First-principles data

formula & symmetry & case & functional & remark & result \\
\hline
reaction MoO2Cl2* + H* → MoO2Cl* + HCl* on Si-terminated tetragonal MoSi2(112) precovered with 7.3 H per nm² & - & supercell area of 1.24 nm² & harmonic transition-state theory on optB88-vdW//rev-vdW-DF2 & the same calculation in rev-vdW-DF2 missed its lab check on clean surfaces' barriers; the surface itself rearranges; the layer rearranges into a higher form than its reference, and a lower one may exist; an adsorbed state may be short-lived; it may split as it lands; the barrier may be far too high, as the path may not begin at the reactant's lowest pose; may be too fast, as any rise to the separated fragments isn't counted & log10 k_fwd (s⁻¹ per site, unit coverages) at 200 °C -13.1; log10 k_fwd (s⁻¹ per site, unit coverages) at 300 °C -8.4; log10 k_fwd (s⁻¹ per site, unit coverages) at 400 °C -5.2 \\
amorphous In-Ga-Zn oxide (In:Ga:Zn = 1:4:1) & - & O atom (bonded to 2 Ga and 1 Zn; 3.07 Å from the defect) at an O vacancy holding one H (charge -1; as H on metal; the missing O was bonded to 3 Ga; nearest metals Ga at 1.8 Å, Ga at 2.2 Å, Ga at 2.4 Å, Ga at 2.8 Å and Zn at 3.2 Å) & LAK on r2SCAN geometries & such values missed their lab check; a learned potential made the glass; it may ionize in a larger cell; metals trap two of the electrons, and in HSE06 such forms are almost never as stable as charge +1 & C_Q(¹⁷O) 4.68 MHz \\
wurtzite aluminium nitride & - & O_i defect & DD-RSH-CAM & - & d_min(O–N), q = +2 1.24 Å; d_min(O–N), q = +1 1.35 Å; d_min(O–N), q = 0 1.44 Å; d_min(O–Al), q = -2 1.76 Å \\
gallium mononitride & P63mc, hexagonal & ordered alloy with In substituting for 1 of 2 Ga atoms, wurtzite-type, uncharged GaInN2 cell in space group P3m1 with full (0001) monolayers of In, [0001] tensile loading with all other stresses relaxed to zero & RPBE & - & true tensile stress σ at ε = 1% 2.34 GPa; true tensile stress σ at ε = 2.5% 5.80 GPa; true tensile stress σ at ε = 5% 11.4 GPa; true tensile stress σ at ε = 7.5% 16.3 GPa; true tensile stress σ at ε = 10% 20.1 GPa; true tensile stress σ at ε = 12.5% 22.4 GPa \\